1. Fe₂VAl [P4/mmm]: DFT-r2SCAN electronic DOS at the Fermi energy 0.28 per eV per atom
2. Ag₁₀In₆Ga [P3̄1m]: DFT-r2SCAN electronic DOS at the Fermi energy 0.27 per eV per atom
3. Hf4InN [P2/m]: DFT-r2SCAN electronic DOS at the Fermi energy 0.42 per eV per atom
4. Cu₃SF₂ [Imm2]: DFT-r2SCAN electronic DOS at the Fermi energy 0.32 per eV per atom
5. TiMoB [Cmcm]: DFT-r2SCAN electronic DOS at the Fermi energy 0.47 per eV per atom
6. LaBiScO₂ [Cmcm]: DFT-r2SCAN electronic DOS at the Fermi energy 0.13 per eV per atom
7. SrPd₂As₂ [P4/nmm]: DFT-r2SCAN electronic DOS at the Fermi energy 0.48 per eV per atom
8. Ca₂Ir₄PtB₄ [Fmmm]: DFT-r2SCAN electronic DOS at the Fermi energy 0.084 per eV per atom
9. NbPd2Pt2 [C2/m]: DFT-r2SCAN electronic DOS at the Fermi energy 0.71 per eV per atom
10. Ti₄Pd₂N [Fd3̄m]: DFT-r2SCAN electronic DOS at the Fermi energy 0.89 per eV per atom
11. La₄Mg₃Co₂ [P2/m]: DFT-r2SCAN electronic DOS at the Fermi energy 0.82 per eV per atom
12. Sc2CoNi2 [Immm]: DFT-r2SCAN electronic DOS at the Fermi energy 0.61 per eV per atom
13. Ba₂RuCuN [P4/mmm]: r2SCAN+rVV10 electronic DOS at the Fermi energy 0.40 per eV per atom
14. Ti4Ni3Ru [P4/mmm]: DFT-r2SCAN electronic DOS at the Fermi energy 0.78 per eV per atom
15. NdCu₄P₂ [Pnnm]: DFT-r2SCAN electronic DOS at the Fermi energy 0.19 per eV per atom
16. Pd4Cu3As [I4/mmm]: DFT-r2SCAN electronic DOS at the Fermi energy 0.35 per eV per atom
17. Ag₃Ti₃S₈ [R3̄m]: DFT-r2SCAN electronic DOS at the Fermi energy 0.34 per eV per atom
18. Ta6Nb5Au [Immm]: DFT-r2SCAN electronic DOS at the Fermi energy 1.00 per eV per atom
19. V₄AlGeC₂ [P6̄m2]: DFT-r2SCAN electronic DOS at the Fermi energy 0.42 per eV per atom
20. Zr₂Pd₃Pt₃ [Pmmm]: DFT-r2SCAN electronic DOS at the Fermi energy 0.15 per eV per atom
21. In2CrCl4 [I4/mmm]: r2SCAN+U+rVV10 electronic DOS at the Fermi energy 0.10 per eV per atom
22. Y₂PtGa₈ [P4/mmm]: DFT-r2SCAN electronic DOS at the Fermi energy 0.34 per eV per atom
23. Y₂IrCu [Fm3̄m]: DFT-r2SCAN electronic DOS at the Fermi energy 0.57 per eV per atom
24. TiVCAs [P-6m2]: DFT-r2SCAN electronic DOS at the Fermi energy 0.33 per eV per atom
25. MgMnO₄ [C222₁]: r2SCAN+U electronic DOS at the Fermi energy 0.16 per eV per atom
26. VCrCo [P4/nmm]: DFT-r2SCAN electronic DOS at the Fermi energy 0.74 per eV per atom
27. Cr5B2As [I4/mcm]: DFT-r2SCAN electronic DOS at the Fermi energy 0.58 per eV per atom
28. K₃CaF₆ [P2₁/c]: DFT-r2SCAN electronic DOS at the Fermi energy 1.03 per eV per atom
29. LaRhIrSnP [P4/nmm]: DFT-r2SCAN electronic DOS at the Fermi energy 0.38 per eV per atom
30. CoGa [C2/m]: DFT-r2SCAN electronic DOS at the Fermi energy 0.38 per eV per atom
31. Ag4AuZn4 [I4/mmm]: DFT-r2SCAN electronic DOS at the Fermi energy 0.26 per eV per atom
32. Tm3Ni6Ga2 [Im-3m]: DFT-r2SCAN electronic DOS at the Fermi energy 0.55 per eV per atom